Pd<sub>2</sub>Sn<sub>4</sub>Sb in R-3m, No. 166, neutral Sb-on-Pd antisite defect, 28-atom host supercell, chemical potentials taken from the elemental phases | PET-OMat-S (machine-learned potential) | ΔE<sub>f</sub> 1.57 eV
AgGeAsO<sub>5</sub> in C2/c, No. 15, neutral O monovacancy (site 2 of 3), 32-atom host supercell, chemical potentials taken from the elemental phases | r²SCAN | ΔE<sub>f</sub> 2.10 eV
Ba<sub>2</sub>ScZrO<sub>6</sub> in Fm-3m, No. 225, neutral Zr self-interstitial, 30-atom host supercell, chemical potentials taken from the elemental phases | SOGGA (remark: doubtful: it includes the strain energy of another functional's geometry) | ΔE<sub>f</sub> -4.48 eV
SrAsH in P2<sub>1</sub>/m, No. 11, neutral Sr monovacancy, 48-atom host supercell, chemical potentials taken from the elemental phases | HSE (remark: doubtful: it includes the strain energy of another functional's geometry) | ΔE<sub>f</sub> 5.50 eV
Ti<sub>5</sub>NbC<sub>2</sub>N<sub>4</sub> in P3m1, No. 156, neutral N monovacancy (site 2 of 4), 48-atom host supercell, chemical potentials taken from the elemental phases | GGA-PBEsol | ΔE<sub>f</sub> 2.09 eV
211 MAX phase Ta<sub>2</sub>AlC, neutral B interstitial defect, 32-atom host supercell, chemical potentials taken from the elemental phases | revTPSS (remark: doubtful: it includes the strain energy of another functional's geometry) | ΔE<sub>f</sub> 1.89 eV
Sr<sub>3</sub>TaTi<sub>2</sub>O<sub>9</sub> in P-3m1, No. 164, neutral O monovacancy (next to 2 Ti), 30-atom host supercell, chemical potentials taken from the elemental phases | GGA-PBEsol | ΔE<sub>f</sub> 6.28 eV
Zr2Cu2GeSiP2 in P-4m2, neutral P-on-Cu antisite (site 2 of 2), 32-atom cell, from the pure elements | MS-PBEl (remark: doubtful: it includes the strain energy of another functional's geometry) | ΔE<sub>f</sub> 3.00 eV
CaNi<sub>3</sub>Al<sub>2</sub> in P6/mmm, No. 191, neutral Ni monovacancy, 36-atom host supercell, chemical potentials taken from the elemental phases | HSE (remark: doubtful: it includes the strain energy of another functional's geometry) | ΔE<sub>f</sub> 1.63 eV
silver monoiodide in P6<sub>3</sub>mc, No. 186, neutral I monovacancy (site 2 of 2), I-rich environment, 32 atoms per supercell | SCAN+rVV10 (remark: doubtful: it includes the strain energy of another functional's geometry) | ΔE<sub>f</sub> 2.97 eV
Ta<sub>5</sub>Cu<sub>4</sub>Ge<sub>4</sub> in P-1, No. 2, neutral N interstitial defect, 26-atom host supercell, chemical potentials taken from the elemental phases | GGA-PBEsol (remark: doubtful: it relaxed to a cell whose proportions differ from the given one's by over 8%) | ΔE<sub>f</sub> -0.69 eV
Ti<sub>6</sub>VMoC<sub>4</sub> in R3m, No. 160, neutral vanadium self-interstitial, 24-atom host supercell, chemical potentials taken from the elemental phases | GGA-PBEsol | ΔE<sub>f</sub> 3.93 eV
Tl<sub>2</sub>ZnSiTe<sub>4</sub> in I-42m, No. 121, neutral Te monovacancy, 32-atom host supercell, chemical potentials taken from the elemental phases | WC (remark: doubtful: it includes the strain energy of another functional's geometry) | ΔE<sub>f</sub> 1.61 eV
VCr<sub>3</sub> in P4/mmm, No. 123, neutral Cr monovacancy (next to 8 Cr), Cr-rich environment, 32 atoms per supercell | r2SCAN+rVV10 | ΔE<sub>f</sub> 4.05 eV
TaNb<sub>6</sub>In in Pm-3, No. 200, neutral Ta monovacancy, 32-atom host supercell, chemical potentials taken from the elemental phases | GGA-PBEsol | ΔE<sub>f</sub> 3.51 eV
CoAg<sub>2</sub>CuSn<sub>4</sub> in P2/m, No. 10, neutral Co-on-Ag antisite defect (next to 2 Co and 6 Sn), 32-atom host supercell, chemical potentials taken from the elemental phases | r²SCAN | ΔE<sub>f</sub> 0.26 eV
double perovskite Cs2NaSbCl6 in Fm-3m, neutral Li(i), 30-atom cell, from the pure elements | r²SCAN | ΔE<sub>f</sub> -0.61 eV
Ta<sub>3</sub>Nb<sub>8</sub> in C2/m, No. 12, neutral Nb monovacancy (next to 7 Nb and 1 Ta), Ta-rich environment, 33 atoms per supercell | PET-MAD-S 1.6 (machine-learned potential) | ΔE<sub>f</sub> 2.74 eV
Mg3RhPt2 in P-3m1, neutral Pt vacancy (site 2 of 3), 48-atom cell, from the pure elements | PET-OMAD-S (machine-learned potential) | ΔE<sub>f</sub> 1.53 eV
ordered Ta<sub>1.5</sub>Nb<sub>0.5</sub>CN in P3m1, No. 156, neutral C-on-N antisite defect (next to 4 Ta), 32-atom host supercell, chemical potentials taken from the elemental phases | GGA-PBEsol | ΔE<sub>f</sub> 1.85 eV
YSc<sub>4</sub>InN<sub>6</sub> in Pm, No. 6, neutral Sc monovacancy (site 4 of 4), 24-atom host supercell, chemical potentials taken from the elemental phases | LAK (remark: doubtful: it includes the strain energy of another functional's geometry) | ΔE<sub>f</sub> 9.93 eV
GaAl<sub>5</sub>P<sub>4</sub>As<sub>2</sub> in P3m1, No. 156, neutral Al-on-As antisite defect (next to 4 Al), 36-atom host supercell, chemical potentials taken from the elemental phases | r2SCAN+D4 (remark: doubtful: it includes the strain energy of another functional's geometry) | ΔE<sub>f</sub> 4.27 eV
ordered Hf<sub>1.5</sub>Zr<sub>0.5</sub>Mn in P4/mmm, No. 123, neutral Mn-on-Hf antisite defect (14-fold site), 24-atom host supercell, chemical potentials taken from the elemental phases | GGA-PBEsol (remark: doubtful) | ΔE<sub>f</sub> 1.30 eV
Cd4Hg4S5Te3 in Pm, neutral Hg vacancy (site 2 of 4), 32-atom cell, from the pure elements | r2SCAN+D4 (remark: doubtful) | ΔE<sub>f</sub> 1.40 eV
LiScRhSb in F-43m, No. 216, neutral Sb monovacancy, 64-atom host supercell, chemical potentials taken from the elemental phases | MACE-MPA-0 (machine-learned potential) | ΔE<sub>f</sub> 2.74 eV
CsZnAs in P63/mmc, neutral F interstitial, 24-atom cell, from the pure elements | BLYP | ΔE<sub>f</sub> -3.95 eV
Y3Zn4Al7 in P-1, neutral Y-on-Al antisite (next to 5 Al, 2 Y and 3 Zn), 28-atom cell, from the pure elements | LDA (remark: doubtful: it includes the strain energy of another functional's geometry) | ΔE<sub>f</sub> 0.97 eV
Sc<sub>3</sub>Ir<sub>2</sub>Cu in P4/mmm, No. 123, neutral Ir-on-Sc antisite defect (14-fold site), 24-atom host supercell, chemical potentials taken from the elemental phases | r²SCAN | ΔE<sub>f</sub> 1.80 eV
ordered Ta<sub>0.5</sub>Nb<sub>0.5</sub>Ru<sub>3</sub> in I4/mmm, No. 139, neutral Nb monovacancy, 32-atom host supercell, chemical potentials taken from the elemental phases | GGA-PBEsol | ΔE<sub>f</sub> 4.48 eV
HfTi3C2 in P-3m1, neutral C vacancy (next to 2 Hf and 4 Ti), 36-atom cell, from the pure elements | GGA-PBEsol | ΔE<sub>f</sub> 2.54 eV
Ba2InGa7 in P-4m2, neutral Ba-on-Ga antisite (site 2 of 5), 30-atom cell, from the pure elements | HSE (remark: doubtful: it includes the strain energy of another functional's geometry) | ΔE<sub>f</sub> 1.83 eV
BaNiSe2O8 in R-3, neutral O vacancy (4-fold site), 36-atom cell, from the pure elements | r2SCAN+rVV10 | ΔE<sub>f</sub> 1.58 eV